Simulation summary

Task: estimate the HSE06 result for a substitutional zirconium impurity at the lanthanum site adjacent to a substitutional aluminum impurity at the lanthanum site in hexagonal La2O3 (remark: shallow levels aren't counted).
Answer: lowest stable charge state -1 e

Task: estimate the HSE06 result for a substitutional yttrium impurity at the zirconium site adjacent to a substitutional scandium impurity at the zirconium site in monoclinic ZrO2 (space group P21/c) (remark: shallow levels aren't counted).
Answer: lowest stable charge state -2 e

Task: estimate the HSE06 result for a substitutional magnesium impurity at the silicon site adjacent to a substitutional carbon impurity at the nitrogen site in β-Si3N4 (remark: C_N–Mg_Si can rearrange into a lower defect; shallow levels aren't counted).
Answer: lowest stable charge state -3 e

Q: What does HSE06 give for a substitutional nitrogen impurity at the oxygen site adjacent to a substitutional fluorine impurity at the oxygen site in corundum (Al2O3) (remark: shallow levels aren't counted)?
A: The lowest stable charge state is -2 e.

Task: estimate the HSE06 result for a vacant silicon site adjacent to a substitutional zirconium impurity at the silicon site in low quartz (SiO2) (remark: Zr_Si–v_Si(-4) can rearrange into a lower defect; Zr_Si–v_Si(-4) has rearranged away from the named sites; Zr_Si–v_Si(-4) may not be converged; Zr_Si–v_Si can rearrange into a lower defect; shallow levels aren't counted).
Answer: lowest stable charge state -4 e

Task: estimate the HSE06 result for a vacant hafnium site adjacent to a substitutional titanium impurity at the hafnium site in zircon-type HfSiO4 (remark: Ti_Hf–v_Hf(-5) may not be converged; shallow levels aren't counted).
Answer: lowest stable charge state -5 e

Task: estimate the HSE06 result for a substitutional oxygen impurity at the fluorine site in CaF2 (space group Fm-3m) (remark: shallow levels aren't counted).
Answer: lowest stable charge state -1 e

Task: estimate the HSE06 result for Ga on Hf's site next to Y on Zr's site in HfZrO4 (space group Pc) (an ordered alloy) (remark: Ga_Hf–Y_Zr(-4) can rearrange into a lower defect; some electrons of Ga_Hf–Y_Zr(-4) may be the host's own; the host may rearrange around Ga_Hf–Y_Zr(-4); shallow levels aren't counted).
Answer: lowest stable charge state -4 e

Task: estimate the HSE06 result for C on O's site next to W on Hf's site in monoclinic HfO2 (space group P21/c) (remark: some electrons of C_O–W_Hf(-4) may be the host's own; C_O–W_Hf can rearrange into a lower defect; shallow levels aren't counted).
Answer: lowest stable charge state -4 e

Q: What does HSE06 give for a vacant phosphorus site adjacent to a substitutional sulfur impurity at the phosphorus site in InP (remark: the host may rearrange around S_P–v_P(0); shallow levels aren't counted)?
A: The lowest stable charge state is 0 e.

Q: What does HSE06 give for a substitutional gallium impurity at the aluminum site adjacent to a substitutional carbon impurity at the nitrogen site in AlN (remark: shallow levels aren't counted)?
A: The lowest stable charge state is -1 e.

Q: What does HSE06 give for a substitutional tungsten impurity at the indium site adjacent to a gallium-on-zinc antisite defect in InGaZnO4 (space group P2/m) (ordered alloy) (remark: shallow levels aren't counted)?
A: The lowest stable charge state is 2 e.

Q: What does HSE06 give for a substitutional zinc impurity at the gallium site adjacent to a substitutional magnesium impurity at the gallium site in monoclinic Ga2O3 (remark: shallow levels aren't counted)?
A: The lowest stable charge state is -2 e.

Task: estimate the HSE06 result for a substitutional chlorine impurity at the carbon site adjacent to a substitutional arsenic impurity at the silicon site in 4H-SiC (remark: shallow levels aren't counted).
Answer: lowest stable charge state -1 e

Task: estimate the HSE06 result for a substitutional yttrium impurity at the germanium site adjacent to a substitutional fluorine impurity at the oxygen site in alpha-quartz GeO2 (space group P3121) (remark: shallow levels aren't counted).
Answer: lowest stable charge state -2 e

Q: What does HSE06 give for a substitutional phosphorus impurity at the silicon site adjacent to a substitutional phosphorus impurity at the silicon site in Si2N2O (space group Cmc21) (remark: some electrons of P_Si–P_Si(-4) may be the host's own; P_Si–P_Si(-4) may not be converged; shallow levels aren't counted)?
A: The lowest stable charge state is -4 e.